Computed values

crystal & space group & case & functional & remark & result \\
\hline
Ta4RuAu & #123 & - & PET-OMat-S (machine-learned potential) & doubtful: it relaxed to a cell whose proportions differ from the given one's by over 8% & volume 17.6 Å³ per atom \\
carbon ditelluride & #60 & - & LDA & - & lowest optical phonon at the zone centre (negative if imaginary) 10.88 cm⁻¹ \\
In2Al3As3Sb2 & #44 & - & PET-OMat-S (machine-learned potential) & - & elastic Debye temperature 265.2 K \\
BaAu2Ge & #194 & in the BaNi2Ge lattice & r2SCAN & - & mean distance to the nearest neighbour 2.663 Å; mean distance from the Au site to its 6 nearest neighbours 2.707 Å \\
HfNi6Al & #38 & - & r2SCAN & - & density of states within about 0.4 eV of the Fermi level 0.779 states/eV per atom \\
PbHg4S5 & #139 & - & vdW-DF & - & density of states within about 0.2 eV of the Fermi level 0.314 states/eV per atom \\
Co5PtNi2 & I4/mmm & - & HSE06 & - & theoretical band gap 0.00 eV \\
Al2GaP2As & #107 & +1.5% isotropic strain within the (110) plane & r2SCAN & - & lattice constant a 3.641 Å; lattice constant c 15.71 Å; density 4.157 g/cm³; mean distance to the nearest neighbour 2.544 Å; shortest distance from P to its first shell of neighbours 2.537 Å; longest distance from P to its first shell of neighbours 2.610 Å \\
Mn2Co3Sn & #164 & - & PBEsol & - & density of states within about 0.2 eV of the Fermi level 0.366 states/eV per atom; spin polarisation near the Fermi level 93.75 %; largest spin moment on one atom 2.958 μB \\
Hf5TaVC3 & P3m1 & - & vdW-DF2 & - & volume 16.9 Å³ per atom \\
CrMnAs2 & #31 & +1% isotropic strain within the (100) plane & MACE-MPA-0 (machine-learned potential) & - & volume 15.3 Å³ per atom \\
KScTe4 & P4/nbm & - & PBEsol & without LO-TO splitting & highest zone-center phonon frequency 206 cm⁻¹ \\
BaSrCo4P8 & #123 & +3% (001) biaxial strain, out-of-plane dimension fixed & r2SCAN & doubtful & energy relative to the unstrained cell 23.25 meV/atom \\
Ru2Co2Cu & I4mm & - & PET-OMat-S (machine-learned potential) & - & shear modulus (Hill average) 104.7 GPa; Young's modulus (Hill average) 267.1 GPa; elastic constant C11 357.2 GPa; elastic constant C12 95.85 GPa; elastic constant C13 157.0 GPa; elastic constant C33 254.7 GPa \\
LiNbO3-type MgTiO3 & R3c & - & HSE06 & - & mean electron effective mass 1.70 electron masses \\
Sc3CoCu2 & P4/mmm & - & PET-OMat-S (machine-learned potential) & - & formation energy -0.31 eV per atom \\
Hf3Si5Ge & #5 & - & PET-MAD-S 1.6 (machine-learned potential) & without LO-TO splitting & highest zone-center phonon frequency 328 cm⁻¹ \\
Ba3BiAs4 & #71 & uniaxially strained by +2.25% along [001] & optB88-vdW & - & energy relative to the unstrained cell 2.388 meV/atom; uniaxial stress, positive in tension 1.005 GPa \\
MnCu4Sn & R3m & - & r2SCAN & - & formation energy -0.04 eV per atom \\
C6H16ClIN2Zn & #15 & at 1 GPa & rVV10 & - & theoretical band gap 4.27 eV \\
Pb6Ge4Se4TeS5 & Pm & - & PBEsol & doubtful: the gap is so narrow that the bands may be crossed or inverted & theoretical band gap 0.08 eV \\
In6P3AsSb2 & #156 & uniaxially strained by +1% along [0001] & M06-HF & - & theoretical smallest direct gap 4.147 eV \\
GdPtPO & #129 & - & PBEsol & - & density of states within about 0.2 eV of the Fermi level 0.411 states/eV per atom; spin polarisation near the Fermi level -19.79 %; largest spin moment on one atom 6.748 μB \\
Co4Ni3Cu & #10 & +2% strain along [010], no Poisson relaxation & PBEsol & - & density of states within about 0.2 eV of the Fermi level 1.105 states/eV per atom; spin polarisation near the Fermi level -70.87 %; largest spin moment on one atom 1.701 μB; energy relative to the unstrained cell 5.227 meV/atom; uniaxial stress, positive in tension 7.622 GPa \\